Within r²SCAN, Sb substituted at the Ru position in non-crystalline Ru70Ta30 (mean value over the sites sampled) (remark: not checked against measurements; a learned potential made the glass; only 2 sites gave a value; sites were chosen for an easy hop of the host's atom) is found to have a binding energy of the solute–V_Ru pair at neighbouring sites (positive = bound) of 0.58 eV and an activation barrier for a jump into an adjacent vacant Ru site of 0.36 eV.